ordered InTe0.5Se0.5 (P63mc), 2D sheet, 1-layer by r2SCAN+D3(BJ) (remark: doubtful) -> EA 4.03 eV
zinc blende AlAs, (110) surface plane, film thickness 16.1 Å by PBEsol -> EA 4.45 eV [measured: AlAs (F-43m): electron affinity = 3.5 eV (300 K)]
ordered InAs0.4Sb0.6 (I-4m2), (100) surface plane, film thickness 9.2 Å by PBE -> EA 4.05 eV
ordered Ga0.8Al0.2As (Imm2), (100) surface plane, film thickness 6.0 Å by PBE+D3(BJ) -> calculated minimum direct energy gap 0.601 eV [measured: Ga0.8Al0.2As (alloy, F-43m): band gap = 1.76 eV (film, low temperature, -400 mV bias, photocurrent onset)]
Sn2SiGe3 (P3m1), neutral Sn interstitial, 24-atom cell by PBEsol -> maximum host-atom displacement Δr_max 1.642 Å
AlGa5N6 (P31m), (10-10) surface plane, film thickness 9.5 Å by MACE-MPA-0 (machine-learned potential) -> E_surf 1.58 J m⁻²
BSb, neutral Sb vacancy in a sheet, 32-atom cell by PBE -> work function φ 4.69 eV
Nb4Ta2C3 (Cm), Sn on the Ta site (site 2 of 2), on 1 of 6 sublattice sites by PBE (remark: doubtful: it includes the strain energy of another functional's geometry) -> substitutional energy 3.02 eV
TaN, slab cut parallel to the (10-10) plane, approx. thickness 8 Å, Hf instead of the outermost Ta by r2SCAN -> work function φ 4.01 eV
ReVSi4 (C2/m), (100) surface plane, film thickness 19.1 Å by PBEsol -> average nearest-neighbor distance 2.513 Å, separation of the film's two opposite outermost atomic planes 17.83 Å, shortest interatomic distance 2.489 Å
TiZnSb2 (R3m) by HSE06 -> calculated E_g 0.00 eV
NbZrSr2O6 (Fm-3m) by LAK -> mean density of states in a window of roughly ±0.4 eV centred on E_F 0.217 states/eV per atom
C14 Al2Hf by PBEsol -> mean density of states in a window of roughly ±0.4 eV centred on E_F 0.353 states/eV per atom
Pt3TeSSe4, 2D sheet by HSE06 -> calculated E_g 1.68 eV
ordered In0.5Ga0.5Se (P3m1), neutral antisite Ga on the In sublattice (site 3 of 3), supercell of 36 atoms by r2SCAN+D4 -> calculated largest gap near E_F 0.957 eV, calculated ε(lowest unoccupied) − ε(highest occupied) 0.957 eV
ordered ScTa0.5Nb0.5O4 (Cmmm), (010) surface plane, film thickness 6.9 Å by r2SCAN+D3(BJ)-ATM -> EA 3.83 eV